## La2MnCoSi6 (Amm2)
RPA@r2SCAN results
enthalpy of mixing ΔH_mix from the I4mm end members LaMnSi3 and LaCoSi3: -9.413 meV atom⁻¹